With PBEsol + harmonic transition-state theory on rescaled r²SCAN geometries and vibrations, we obtain for oxygen hopping between interstitial positions in TiAl3 (titanium trialuminide) [I4/mmm, No. 139] (in the fastest direction, nearly isotropic) (remark: not checked against measurements) a log₁₀ D (D in m²/s) at 100 °C of -11.9, a log₁₀ D (D in m²/s) at 400 °C of -9.6, a log₁₀ D (D in m²/s) at 800 °C of -8.5, an Arrhenius activation energy E_a of diffusion at 400 °C of 0.38 eV and a base-10 logarithm of the Arrhenius prefactor for diffusion in m²/s at 400 °C of -6.8.